formula  symmetry  method  result
orthorhombic Na2ScMnF7  Ima2, No. 46  r2SCAN  net magnetic moment μ 0.00 Bohr magnetons per atom
Sn5Ge3Si2  Cm  PBE+D3(BJ)  computed energy band gap 0.00 eV